Simulation summary

Formula & Theory & Remark & Formation energy relative to CH$_4$(g), H$_2$O(g), NH$_3$(g) and H$_2$(g) [eV] \\
\hline
CH3NC(C)O adsorbed on Ru(10-11) & RPBE//rev-vdW-DF2 & the same calculation in rev-vdW-DF2 missed its lab check & 4.32 \\